Calculated properties

hexagonal YZnAs in P-6m2, no. 187 by SCAN -> calculated band gap 0.00 eV
monoclinic BaGaTaO5 in C2/c, no. 15 by PBEsol -> hole mass (harmonic mean over directions) 2.773 m_e
tetragonal SrMg2Pb2 in I4/mmm, no. 139 by HISS (remark: without LO-TO splitting) -> highest zone-center phonon 277 cm-1
orthorhombic perovskite YInO3, +1.5% shear deformation between [001] and [010] by MACE-MPA-0 (machine-learned potential) -> energy relative to the unstrained cell 0.440 meV/atom, shear stress 0.703 GPa
orthorhombic In6PSb5 in C222, no. 21, at 0.5 GPa by r2SCAN -> lowest optical phonon at the zone centre (negative if imaginary) 39.53 cm⁻¹
trigonal InGaAl4P6 in P3m1, no. 156, -3% equibiaxial strain in (0001), other strain components zero by r2SCAN -> mean distance to the nearest neighbour 2.341 Å, shortest distance from In to its first shell of neighbours 2.440 Å, longest distance from In to its first shell of neighbours 2.509 Å
tetragonal SrNbO3 by PBEsol -> formation energy -2.95 eV/atom
tetragonal IrIn2 in I4/mcm, no. 140 by PBEsol -> volume 19.6 Å³/atom
rhombohedral In2BiSe in R-3m, no. 166 by PET-OMat-S (machine-learned potential) -> formation energy -0.16 eV/atom
cubic MgNiSb in F-43m, no. 216, constrained to the InNiSb lattice by WC -> magnetic moment 0.00 μB/atom
TiTaCu in P4/nmm, on the lattice of TiWCu by PBEsol -> resistivity at 300 K 20.3 μΩ cm
rhombohedral Ti3Mg2 in R-3m, no. 166 by PBEsol -> density of states within about 0.2 eV of the Fermi level 1.286 states/eV per atom, spin polarisation near the Fermi level -1.43 %, largest spin moment on one atom 0.765 μB
Ga3AlN3As in Pm, -1.2% biaxial strain in the (001) plane by HSE06 -> volume 13.3 Å³/atom
orthorhombic Mg2ZnO3 in Immm, no. 71, +2.4% shear deformation between [010] and [100] by r2SCAN -> mean distance to the nearest neighbour 2.096 Å, shortest distance from O to its first shell of neighbours 2.090 Å, longest distance from O to its first shell of neighbours 2.141 Å
trigonal Mg2PbS3 in P-3m1, no. 164, +2% equibiaxial strain in (0001), other strain components zero by PBEsol+D3(BJ) -> energy relative to the unstrained cell 7.563 meV/atom, mean in-plane stress, positive in tension 3.117 GPa
monoclinic Sr2ZnO2Br2 in C2/m, no. 12 by MACE-MPA-0 (machine-learned potential) -> formation energy -2.30 eV/atom